* α-quartz SiO2 [P3221, trigonal], O_i, net magnetization 0 μB (q = 0), 1 μB (q = -1): HISS (remark: a lower electronic state was found; one vibration describes it poorly; such values missed their lab check) Huang–Rhys factor in charge state 0, starting from the geometry of charge state -1 110, ħΩ (charge 0, 0/-1 configuration coordinate) 35 meV, ħΩ (charge -1, 0/-1 configuration coordinate) 51 meV
* monoclinic HfO2 [P21/c], interstitial N, net spin 0 μB at charge -1 and 1 μB at charge -2: HSE06 (remark: one charge is never the lowest (negative U); one vibration describes it poorly; from an extrapolated curve; such values missed their lab check) Huang–Rhys factor in charge state -2, starting from the geometry of charge state -1 110
* wurtzite AlN, H_i, spin magnetic moments of 0 and 1 μB in charge states +1 and 0, respectively, metastable in charge state +1: HSE06 (remark: one charge is never the lowest (negative U); one vibration describes it poorly; such values missed their lab check) Huang–Rhys factor in charge state +1, starting from the geometry of charge state 0 17, ħΩ (charge +1, +1/0 configuration coordinate) 223 meV, ħΩ (charge 0, +1/0 configuration coordinate) 70 meV
* β-Si3N4, Sb_Si, net magnetization 1 μB (q = -2), 0 μB (q = -3): HISS (remark: it has rearranged away from the named sites; one vibration describes it poorly; such values missed their lab check) Huang–Rhys factor in charge state -2, starting from the geometry of charge state -3 36, ħΩ (charge -2, -2/-3 configuration coordinate) 41 meV, Huang–Rhys factor in charge state -3, starting from the geometry of charge state -2 22, ħΩ (charge -3, -2/-3 configuration coordinate) 48 meV, full width at half maximum of the emission band at 0 K for hole capture at charge -3 0.47 eV
* β-Ga2O3 [C2/m, monoclinic], Vac_O, O site, CN = 3 (Ga), d_avg = 1.91 Å, M = 0 μB (q = +2), 1 μB (q = +1), metastable at q = +2: DD-r2SCAN (remark: one charge is never the lowest (negative U); one vibration describes it poorly; from an extrapolated curve; such values missed their lab check) Huang–Rhys factor in charge state +1, starting from the geometry of charge state +2 86
* alpha-Al2O3, P_O, spin magnetic moments of 0 and 1 μB in charge states +3 and +2, respectively, metastable in charge state +2: DD-r2SCAN (remark: it has rearranged away from the named sites; one charge is never the lowest (negative U); one vibration describes it poorly; such values missed their lab check) Huang–Rhys factor in charge state +3, starting from the geometry of charge state +2 34, ħΩ (charge +3, +3/+2 configuration coordinate) 39 meV, Huang–Rhys factor in charge state +2, starting from the geometry of charge state +3 36, ħΩ (charge +2, +3/+2 configuration coordinate) 51 meV, emission FWHM at 0 K for electron capture in charge state +3 0.56 eV, full width at half maximum of the emission band at 0 K for hole capture at charge +2 0.57 eV
* wurtzite GaN, (Vac_N + H_i) complex, net magnetization 0 μB (q = +2), 1 μB (q = +1): DD-r2SCAN (remark: one charge is never the lowest (negative U); one vibration describes it poorly; such values missed their lab check) Huang–Rhys factor in charge state +2, starting from the geometry of charge state +1 37, ħΩ (charge +2, +2/+1 configuration coordinate) 34 meV, ħΩ (charge +1, +2/+1 configuration coordinate) 42 meV, full width at half maximum of the emission band at 0 K for hole capture at charge +1 0.49 eV
* InGaZnO4 [P2/m], P on O's site, with its cations ordered, on the O site with 2 Ga + 2 Zn neighbours at a mean 2.03 Å, net spin 0 μB at charge +1 and 1 μB at charge 0, in a metastable form at charge +1: DD-r2SCAN (remark: one charge is never the lowest (negative U); one vibration describes it poorly; such values missed their lab check) Huang–Rhys factor in charge state +1, starting from the geometry of charge state 0 40, ħΩ (charge +1, +1/0 configuration coordinate) 34 meV, ħΩ (charge 0, +1/0 configuration coordinate) 22 meV, full width at half maximum of the emission band at 0 K for hole capture at charge 0 0.34 eV
* diamond cubic Si, Au_i, net magnetization 0 μB (q = +1), 1 μB (q = 0): DD-r2SCAN (remark: one charge is never the lowest (negative U); one vibration describes it poorly; from an extrapolated curve; such values missed their lab check) Huang–Rhys factor in charge state 0, starting from the geometry of charge state +1 18
* zinc-blende InP [F-43m, cubic], Vac_P, net magnetization 0 μB (q = +1), 1 μB (q = 0): r2SCAN (remark: one charge is never the lowest (negative U); one vibration describes it poorly; such values missed their lab check) Huang–Rhys factor in charge state +1, starting from the geometry of charge state 0 65, ħΩ (charge +1, +1/0 configuration coordinate) 7 meV, Huang–Rhys factor in charge state 0, starting from the geometry of charge state +1 64, ħΩ (charge 0, +1/0 configuration coordinate) 7 meV, full width at half maximum of the emission band at 0 K for hole capture at charge 0 0.12 eV